First-principles data

[r²SCAN] chalcopyrite MgSiP2 (I-42d), Nb substituting for Mg, 1 in 10: ΔE_sub = 2.54 eV